Computed values

1. TaAl3 (space group I4/mmm), D022 structure, under a constant hydrostatic pressure of 8 GPa, in tension along [100], other stresses relaxed, stress and strain counted from the hydrostatic state: r2SCAN (remark: past the first instability in r2SCAN) interatomic distance of the most elongated Ta-Al neighbor pair at 13.8% strain in tension 2.998 Å, interatomic distance of the most elongated Ta-Al neighbor pair at 14.5% strain in tension 3.010 Å, interatomic distance of the most elongated Ta-Al neighbor pair at 15% strain in tension 3.020 Å, interatomic distance of the most elongated Ta-Al neighbor pair at 15.3% strain in tension 3.026 Å, interatomic distance of the most elongated Ta-Al neighbor pair at 15.6% strain in tension 3.032 Å, interatomic distance of the most elongated Ta-Al neighbor pair at 16.2% strain in tension 3.097 Å